First-principles data

Al1 Ga2 N3 (space group No. 156), +1% (0001) biaxial strain / GGA-PBE / volume 11.6 Å³/atom
Hf3 O8 Sn1 (space group No. 215) / DFT-LDA / density 10.18 g/cm³ / mean distance to the nearest neighbour 2.041 Å
Al1 B1 N2 (space group No. 115), -3.6% (001) biaxial strain / PET-OMat-S+D3(BJ) (machine-learned potential) / energy relative to the unstrained cell 35.65 meV/atom / mean in-plane stress, positive in tension -20.93 GPa
S3 Se1 Sn2 (space group No. 8) / HSE (remark: doubtful: it includes the strain energy of another functional's geometry) / energy relative to the P21/m order 1.314 meV/atom
Al1 Ge1 O8 Si1 Ta1 (space group No. 119), +0.5% (001) biaxial strain / GLLB-SC / mean electron effective mass 1.25 m_e
Al3 As1 N1 P1 (space group No. 156), -1.6% (0001) biaxial strain / rSCAN / calculated band gap 0.00 eV
zinc-blende manganese arsenide / GGA-PBE (remark: doubtful: it includes the strain energy of another functional's geometry) / energy relative to the Pnma structure 456.2 meV/atom
strontium aluminum tantalate (space group No. 123) / GGA-PBE (remark: doubtful: it includes the strain energy of another functional's geometry) / formation energy -3.06 eV/atom